Computed values

Compound	Space group	Method	ΔE_f [eV/atom]
Ag1 Au1 K4 P2	#12	PET-MAD-S 1.6+D3(BJ) (machine-learned potential)	-0.54
Ge1 Mg4 N8 Si3	#1	PET-OMat-S (machine-learned potential)	-1.08